Simulation summary

| Compound | System | Functional | Remark | Bader charge of the reacting Ru atom at the transition state [e] | Bader charge of the reacting C atom at the transition state [e] | Bader charge of the reacting H atom at the transition state [e] |
|---|---|---|---|---|---|---|
| bare Ru(0001) | reaction Ru(tmm)(CO)3 → C7H5O3Ru* + H* (by C-H scission; Ru(tmm)(CO)3 = tricarbonyl(trimethylenemethane)ruthenium) at a full inhibitor layer of pinacolborane (bound by HBpin → BC6H12O2* + ½ H2; 2.5 per nm²), 1.57 nm² cell | r2SCAN+rVV10 | the inhibitors move aside, over an unknown barrier | 0.15 | -0.38 | -0.01 |